Simulation summary

## amorphous In-Zn-O with In:Zn = 1:2, H atom (neighbours Zn at 1.78 Å (which has 3 O), In at 1.86 Å (3 O); nearest O at 2.53 and 2.60 Å) at an O vacancy holding two H (charge 0; as two H on metals; the missing O was bonded to 4 In; nearest metals In at 2.3 Å, In at 2.6 Å, In at 2.6 Å, In at 2.8 Å and Zn at 3.0 Å)
r²SCAN results
remark: such values missed their lab check, which had only other elements; a learned potential made the glass
quadrupole coupling C_Q of ²H: 0.043 MHz
field-gradient asymmetry η: 0.76

## amorphous In-Ga oxide (In:Ga = 1:1), O atom (bonded to 4 In at 2.15 to 2.48 Å), defect-free, quenched sample 3
r²SCAN results
remark: such values missed their lab check; a learned potential made the glass
quadrupole coupling C_Q of ¹⁷O: 2.91 MHz
field-gradient asymmetry η: 0.44

## [GaI(H₂O)₅]2+ (solvent: water), octahedral, S = 0
B3LYP-D4/C-PCM with no outer waters results
O-H bond length of the most positive H: 0.975 Å
zero-point energy: 330.8 kJ/mol
coordination number of Ga: 6

## monoclinic HfO₂, C-on-O substitution, O site in a shell of 4 Hf, mean radius 2.20 Å, charge states -1 and -2 with net moments of 1 μB and 0 μB respectively
HSE06 results
remark: one charge is never the lowest (negative U); such values missed their lab check
emission width at 0 K (electron capture at charge -1): 0.50 eV

## CCCCC* dissociation into CCCC* and C* on the Al-terminated RuAl(100) surface
rev-vdW-DF2 results
remark: a much lower path may exist
C-C distance in the transition state (breaking bond): 2.14 Å
magnitude of the transition state's imaginary frequency (rigid slab): 281 cm-1
net Bader charge on the adsorbate in the transition state: -3.43 e
zero-point correction to the forward barrier: -0.06 eV

## gaseous C6H5I, name: iodobenzene
B2GP-PLYP-D3(BJ)//ωB97X-D3(BJ) results
vertical ionization energy: 8.68 eV
adiabatic ionization energy: 8.61 eV

## amorphous Hf2Si2O5N2, reaction Hf-N + H2O → Hf-OH + H-N of one molecule with one Hf-N bond, at one 2.17 Å bond picked as typical, with the attacked Hf bonded to 3 N and 5 O, and the leaving N to 1 Si and 3 Hf at angles of 90°, 109° and 125° to the bond, at the transition state
r2SCAN+rVV10 results
remark: a learned potential made the glass; other bonds change too; the attacked bond doesn't fully break; a higher saddle may lie on the way
Bader charge of the attacked Hf: 2.53 e
Bader charge of the leaving N: -1.93 e
Bader charge of the molecule's O: -1.33 e
Bader charge of the transferred H: 0.52 e

## amorphous fluorinated silicon oxide (SiOF) with 7 at.% fluorine (simulation cell Si₃₆F₈O₆₈), one Cl2 molecule, lowest-energy site in one cell, centered 3.03 Å from the nearest atom of the pristine glass, shortest contact Cl–O 2.97 Å
r2SCAN+rVV10 results
remark: not checked against measurements; the glass is a bond-switching model
solution energy (from the free gas, negative if bound): -0.49 eV
zero-point correction to the solution energy: 0.03 eV